First-principles data

| Compound | Symmetry | System | Method | Remark | Ionization potential [eV] |
|---|---|---|---|---|---|
| GaAl4P4As | Cm | (010) surface, 5.9 Å film | LDA | - | 5.69 |
| monoclinic iron arsenide sulfide (FeAsS) | P2₁/c | (010) facet, 5.6 Å slab | PBE | doubtful | 4.96 |